Computed values

At the diffusion Monte Carlo on cohesion (with LDA's fixed nodes) level, Al1 Be4 C2 N1 (space group No. 156) shows a cohesive energy by diffusion Monte Carlo of 5.17 eV per atom.
At the diffusion Monte Carlo on cohesion (with LDA's fixed nodes) level, NaAgF4 (space group C2/m) shows a cohesive energy by diffusion Monte Carlo of 2.90 eV per atom.
At the diffusion Monte Carlo on cohesion (with LDA's fixed nodes) level, Ba1 Se1 (space group No. 194) shows a cohesive energy by diffusion Monte Carlo of 4.48 eV per atom. As measured, Ba1 Se1 (Fm-3m) has a cohesive energy of 800 kJ/mol (heats of formation).
According to diffusion Monte Carlo on cohesion (with LDA's fixed nodes), Ca1 Mg2 Sb2 (space group No. 164) has a cohesive energy by diffusion Monte Carlo of 2.86 eV per atom.
At the diffusion Monte Carlo on cohesion (with LDA's fixed nodes) level, Br1 F1 (space group No. 36) shows a cohesive energy by diffusion Monte Carlo of 1.49 eV per atom.
At the diffusion Monte Carlo on cohesion (with LDA's fixed nodes) level, S1 Se1 Zr1 (space group No. 156) shows a cohesive energy by diffusion Monte Carlo of 5.53 eV per atom.
According to diffusion Monte Carlo on cohesion (with LDA's fixed nodes), Br2 C1 Sc2 (space group No. 164) has a cohesive energy by diffusion Monte Carlo of 5.16 eV per atom.
At the diffusion Monte Carlo on cohesion (with LDA's fixed nodes) level, Cu1 Li1 N4 P2 (space group No. 82) shows a cohesive energy by diffusion Monte Carlo of 4.45 eV per atom.
At the diffusion Monte Carlo on cohesion (with LDA's fixed nodes) level, ZrO2 (space group P42/nmc) shows a cohesive energy by diffusion Monte Carlo of 7.62 eV per atom. Experimentally, ZrO2 (phase not stated) has a cohesive energy of 7.573 eV per atom (heats of formation).
At the diffusion Monte Carlo on cohesion (with LDA's fixed nodes) level, F1 I1 O1 Sr2 (space group No. 67) shows a cohesive energy by diffusion Monte Carlo of 4.77 eV per atom.
According to diffusion Monte Carlo on cohesion (with LDA's fixed nodes), chalcopyrite MgSiP₂ (space group No. 122) has a cohesive energy by diffusion Monte Carlo of 3.77 eV per atom.
According to diffusion Monte Carlo on cohesion (with LDA's fixed nodes), boron subarsenide (B₆As) has a cohesive energy by diffusion Monte Carlo of 5.81 eV per atom.
According to diffusion Monte Carlo on cohesion (with LDA's fixed nodes), NaSbSe2 (space group P41212) has a cohesive energy by diffusion Monte Carlo of 2.92 eV per atom.
According to diffusion Monte Carlo on cohesion (with LDA's fixed nodes), As2 Be3 (space group No. 142) has a cohesive energy by diffusion Monte Carlo of 3.25 eV per atom.
At the diffusion Monte Carlo on cohesion (with LDA's fixed nodes) level, H1 N1 Zr1 (space group No. 216) shows a cohesive energy by diffusion Monte Carlo of 5.75 eV per atom.
According to diffusion Monte Carlo on cohesion (with LDA's fixed nodes), I3 Mg1 Na1 (space group No. 12) has a cohesive energy by diffusion Monte Carlo of 2.69 eV per atom.